With r2SCAN on r2SCAN+rVV10 geometries, we obtain for a C atom (in C10H31N5Ta; bonded to 3 H and N; one of 10 alike) of reacted Ta(NMe2)5 (turned into C10H31N5Ta (with H from the slab, on O)) on α-cristobalite SiO2(101) with 4.9 single silanols per nm² (coverage 0.61 per nm²) (remark: other products may be lower) a Bader charge of C (ground state) of 0.35 e, a Bader charge of C (with the core hole, counting its charge) of -0.75 e, an adsorbate's gain of Bader electrons with the core hole (which overstates the charge transfer) of 0.10 and a range of the initial-state C 1s shifts over the like atoms (highest less lowest) of 0.37 eV.